Simulation summary

* SbSc4Te4 in C2/m, -3% strain applied along the [001] axis: r²SCAN+D3(BJ)-ATM theoretical band gap 0.00 eV
* AgAlS2 in P-4m2: DFT-HSE06 theoretical band gap 2.72 eV; vs expt.: AgAlS2 (chalcopyrite, I-42d): band gap 3.13 eV
* BaGa2Te4 in Cccm, in the SrGa2Te4 lattice: DFT-r2SCAN theoretical band gap 0.78 eV
* CdFr2Te2 in Ibam: TPSSh theoretical band gap 2.45 eV
* stannite-type Cu2Se4SnZn, -0.8% strain applied along the [110] axis: DFT-HSE06 theoretical band gap 0.70 eV; vs expt.: unstrained Cu2Se4SnZn (kesterite): band gap 1.0 eV (direct)
* AlGaN5Sc3 in R3m, +3% strain applied along the [0001] axis: HSEsol theoretical band gap 3.18 eV
* C4HfSi3 in P-4m2: DFT-HSE06 theoretical band gap 1.41 eV
* wurtzite CdSe in P63mc: HSE06@PBE theoretical band gap 1.39 eV; vs expt.: band gap 1.75 eV (wurtzite, 298 K)
* Al2CuRu3 in P4/mmm: HSEsol+SOC theoretical band gap 0.00 eV
* Fe2PSiSr in I4mm: DFT (LDA) theoretical band gap 0.00 eV
* AlGa2P3 in I-4m2, at 3 GPa: PBEsol+D3 theoretical band gap 1.41 eV
* half-Heusler GaPtTa, +2% strain applied along the [110] axis: DD-RSH-CAM theoretical band gap 1.05 eV
* Cd3MgS3Te in P3m1: TPSS theoretical band gap 0.36 eV
* Cs2HgGeSe4 in I-42m: DFT-r2SCAN theoretical band gap 1.97 eV
* GeO4Ti in I-4m2, ε_biax = -3% in the (001) plane, all other strains zero: DFT-HSE06 theoretical band gap 4.29 eV
* AgInGa4S4Se4 in P-42m: DD-PBE0 theoretical band gap 1.40 eV
* Mg2Cd3SeTe4 in R3m, +2.4% biaxial strain in the (10-10) plane, other dimensions held: DFT-r2SCAN theoretical band gap 0.94 eV
* GaVZr in P4/nmm, in the ZrVSi lattice: DFT-HSE06 theoretical band gap 0.00 eV
* Rb2CdHgSb2 in P-6m2: mBEEF theoretical band gap 0.00 eV
* O2S in P1, at 0.5 GPa: r²SCAN+D3(BJ)-ATM theoretical band gap 2.88 eV
* AlAs4Ga5P2 in R3: DFT-r2SCAN theoretical band gap 1.31 eV
* HgTe4Zn3 in Amm2: rMGGAC theoretical band gap 1.86 eV
* AlInO3 in R3c, in the BiAlO3 lattice: DFT-HSE06 theoretical band gap 3.53 eV
* In3S2Sb in Fmmm: HISS+SOC theoretical band gap 0.00 eV
* MgNiP in P-6m2: DFT-HSE06 theoretical band gap 0.00 eV
* BGa3N4 in P-43m: DFT-PBEsol theoretical band gap 2.54 eV
* Zr5Ta in P-62m: HISS theoretical band gap 0.00 eV
* Ca2NaO5Ta in Immm: DFT-HSE06 theoretical band gap 4.77 eV
* BiClO2Sn in I4mm: rev-vdW-DF2 theoretical band gap 1.54 eV
* Ta2Cu3IrAl2 in P4mm, on the lattice of Ta2Ru3IrAl2: HISS theoretical band gap 0.00 eV
* Ga2O4Sr in Pnma, in the SrAl2O4 lattice: DFT-HSE06 theoretical band gap 5.59 eV; vs expt.: unstrained Ga2O4Sr (phase not stated): optical gap 4.7 eV (optical absorption)
* IrRbS2 in R-3m: CAM-B3LYP theoretical band gap 5.27 eV